Computed values

According to PBEsol ΔSCF on r²SCAN+rVV10 geometries, a surface W atom (bonded to 10 W, and to C of the adsorbate; level with the adsorbate-free surface's top heavy atom; one of 2 alike) beside reacted Mo(CO)6 (split into C5MoO5 (on W) and CO (on W)) on bare W(110) surface (adsorption density 0.88 nm⁻²) (remark: its lab check passed, but had no case like this; other products may be lower) has a W 4f7/2 binding energy (referenced to the Fermi level, calibrated to one measured line) of 31.17 eV and a W 4f7/2 CLS relative to the substrate component of -0.23 eV. At the r²SCAN+rVV10 level, RuCp2 adsorbed on bare CoSi2(111), ending in a Si-Co-Si trilayer (not dissociated, surface concentration 0.91E14 cm-2) shows a net Bader charge of the adsorbate of 0.09 e and an adsorbate-induced work-function shift, Δφ of -0.84 eV. At the DD-r²SCAN level, manganese substituting for silicon in zinc-blende SiGe (ordered alloy, ground-state structure in each charge state) (remark: not checked against measurements) shows an elastic dipole P at charge -2, Fermi level at the valence band maximum, with P_ij = P δ_ij (positive for expansion of the host) of 4.2 eV. According to PBEsol + Landauer transport, the bcc Mo(110) / fluorite AuAl2(110) junction (bottom-to-top order, commensurate at 4:1 surface unit cells, ≤2.4% strain, close-packed directions aligned) (remark: the same calculation in r2SCAN missed its lab check on sharp joins of pure metals; an idealized interface) has a RA product of 2.24 fΩ m², a R̄ (incident from bottom Mo) of 76.5 %, a mean R for electrons entering the interface from the upper AuAl2 of 55.8 % and an area-normalised Landauer conductance, G/A of 0.2955 ×10¹⁵ S/m². According to DFT (r2SCAN), ZnO (P63mc) with Nb on 2.78% of the Zn sites (1.2×10²¹ cm⁻³) (periodic array of neutral dopants, at the undoped r2SCAN lattice, site symmetry m, no spin-orbit coupling) (remark: the same calculation in HSE06 missed its lab check; another form is close in energy, and other methods may prefer it; dopant states pin the Fermi level, so the carrier count is an estimate) has a Drude effective mass in the c direction of the dopant-free host with the same number of electrons in rigid bands of 0.490 m0 and an optical effective mass normal to c of the undoped host at the same electron density in the rigid-band approximation of 0.511 m0. At the r²SCAN+rVV10//rev-vdW-DF2 level, the reaction AlH(Cp)* → AlH* + (Cp)* on Al-terminated Al3Ti(110) (remark: the same calculation in rev-vdW-DF2 missed its lab check; the saddle has no imaginary mode on a rigid slab) shows an energy barrier for the surface reaction from the adsorbed initial state of 0.65 eV. According to LAK on r²SCAN geometries, an In atom (bonded to 5 O; to 6 O without the defect; 3.16 Å from the defect) at interstitial H (charge +1; as a hydroxyl; nearest metals Ga at 2.4 Å, Zn at 2.5 Å, In at 2.9 Å, Zn at 2.9 Å and Zn at 3.0 Å) in low-density a-InGaZnO4 (ρ = 5.24 g/cm³) (remark: such values missed their lab check, which had only other elements; a learned potential made the glass; includes a lasting rearrangement of the glass) has a ¹¹⁵In C_Q of 147 MHz. At the HSE06 on r²SCAN geometries level, the perfect 60° dislocation in CdTe in F-43m (Burgers vector 1/2⟨110⟩, line along ⟨110⟩, glide plane (111), lowest core structure found, dipole array with cores 22 Å apart) (remark: not checked against measurements; a split core, whose energy depends on the cell) shows a total dislocation energy per unit length, core plus elastic, averaged over the Cd and Te cores of 0.561 eV/Å. At the r²SCAN+rVV10 level, an inhibitor layer of ethanol (bound by EtOH → C2H5O* + H*, opening a bond of the surface) on Si(100)-2×1:H, with a single H on every dimer atom (surface cell area 1.18 nm², 0.8 molecules nm⁻²) (remark: this layer may not form) shows an average length of the O–Si bonds anchoring the molecules to the surface of 1.65 Å, an average total Bader charge of the largest chemisorbed fragment of a molecule of -0.84 e and a change in the surface-normal dipole moment per cell compared with the uninhibited surface, positive if its positive end is on the vacuum side of 0.18 e Å. At the r²SCAN-D4//ωB97X-D3(BJ) level, the gas-phase dissociative ionization e⁻ + ZnEtCl → ZnCl + C2H5⁺ + 2 e⁻ (remark: not checked against measurements) shows a 0 K thermochemical limit for the reaction of 11.02 eV. According to r²SCAN+rVV10, atomic F adsorbed on bare bixbyite In2O3(111) (0.56/nm² coverage) (remark: not checked against measurements) has an adsorption energy, negative when adsorption is favourable of -2.92 eV and an adsorption energy using one-half the total energy of free F2 as the zero of -2.06 eV. According to optB88-vdW//rev-vdW-DF2, the reaction Rh(MeCp)(chd)(g) + 24 H2O(g) → Rh(s) + 12 CO2(g) + 63/2 H2(g) (chd: 1,3-cyclohexadiene) (remark: this method missed its lab check, putting depositions too far uphill) has a reaction energy (electronic) of 9.36 eV, a reaction Gibbs energy at 200 °C with all gaseous species at partial pressures of 1 bar of -5.57 eV, a reaction Gibbs energy at 300 °C with all gaseous species at partial pressures of 1 bar of -7.53 eV and a reaction Gibbs energy at 400 °C with all gaseous species at partial pressures of 1 bar of -9.58 eV. According to DFT (LDA), perovskite KNbO3 ((001) film at +1% biaxial strain, space group Amm2, pseudocubic axes a ≤ b) (remark: the same calculation in PBEsol on the r2SCAN+rVV10 structure missed its lab check) has an a-axis high-frequency permittivity ε_∞ of 5.46, a high-frequency dielectric constant along b of 5.46 and a high-frequency dielectric constant along c of 6.03. At the r²SCAN-D4//ωB97X-D3(BJ) level, dissociative electron capture by TiCl3(OCH2CF3) in the gas phase giving TiCl3 + OCH2CF3⁻ (remark: not checked against measurements) shows a 0 K thermochemical limit for the reaction of 1.76 eV. According to LAK + Landauer transport, the Σ25 (534)[11-2] symmetric tilt grain boundary in rock-salt TiN (remark: the same calculation in r2SCAN missed its lab check on pure metals' clean boundaries) has a RA product of 1.12 fΩ m², an electron reflection coefficient R (mean) of 59.5 % and an area-normalised Landauer conductance, G/A of 0.5298 ×10¹⁵ S/m². According to LDA on r²SCAN+rVV10 geometries, a free-standing (101) film of 6 cation layers cut from rutile (P42/mnm) TiO2 (bare) (remark: not checked against measurements; these methods wrongly put other TiO2 phases below rutile) has a ΔE vs. bulk rutile (P42/mnm) of 354.5 meV per cation. At the DFT (r2SCAN) level, monoclinic (P21/c) HfO2 with Ti on 9.38% of the cation sites (stress-free, one quasi-random Hf29Ti3O64 cell) (remark: not checked against measurements) shows a total energy difference with respect to the polar Pca2_1 polymorph of -65.1 meV per formula unit. At the LAK + Boltzmann transport with a constant mean free path level, ScCu2 in I4/mmm, #139 (geometry optimized at the r²SCAN level) (remark: the same calculation in r2SCAN missed its lab check) shows a low-field ordinary Hall constant at 295 K for a field applied along the a direction (positive if hole-like) of -1.49 ×10⁻¹⁰ m³/C, a low-field ordinary Hall coefficient R_H at 295 K for B ∥ c of 2.58 ×10⁻¹⁰ m³/C and an orientationally averaged weak-field ordinary Hall coefficient at 295 K of -0.132 ×10⁻¹⁰ m³/C. According to r²SCAN+rVV10, a freestanding (112)-oriented tetragonal Hf0.5Zr0.5O2 (P42/nmc) thin film with a thickness of 12 cation layers (indices defined for lattice constants 3.6, 3.6, 5.2 Å, hafnium and zirconium occupying alternate planes, nothing adsorbed) (remark: not checked against measurements; it may have no barrier to the lower form; only metastable) has a modulus of the in-plane polar displacement u_IP (cations relative to anions, slab centre) of 0.026 Å and a magnitude of the out-of-plane cation off-centering relative to the anions at the slab center of 0.000 Å. At the ωB97M-V//ωB97X-D3(BJ) level, the gas-phase dissociative ionization e⁻ + CH2=CMeCOOMe → CH3C(CH2)CO2⁺ (as loosely held pieces) + CH3 + 2 e⁻ (parent molecule: methyl methacrylate) shows a 0 K thermochemical limit for the reaction of 12.77 eV. At the rev-vdW-DF2 level, the reaction CuO(dmap)* → CuO* + dmap* on Cu(111) (dmap: 1-dimethylamino-2-propoxide) (remark: this method puts whole depositions too far uphill) shows a ΔE of reaction with adsorbates at infinite separation of 0.59 eV. According to r²SCAN + Boltzmann transport with a constant mean free path, Li3Zn2Sn4 in P63/mmc (r2SCAN structure) (remark: this method missed its lab check) has an apparent carrier concentration from the magnitude of the mean Hall coefficient at 295 K of 0.511 ×10²² cm⁻³ and a Hall mobility per nm of mean free path at 295 K of 3.80 cm²/Vs. According to HSE06 ΔSCF on r²SCAN geometries, interstitial O next to interstitial O in 4H-SiC in P63mc (4H polytype, charge -2, atom: O with 4 Si at 1.77 to 1.88 Å and 1 O at 2.30 Å, part of the defect) (remark: such values missed their lab check) has an O 1s BE shift referenced to the oxygen-on-carbon defect with charge +2 of -4.57 eV. According to r²SCAN+rVV10, the reaction O-H* + Si3H8 → O-SiH(SiH3)2* + H2 on amorphous Si2N2O (1.7 NH2/nm², 3.4 OH/nm², 3.4 NH/nm²) (lateral cell area: 1.18 nm²) (remark: its edge-sharing tetrahedra may be unusually reactive; one patch of a glass that a learned potential made; the slab has a lower form) has a length of the new Si-O bond in the product of 1.65 Å.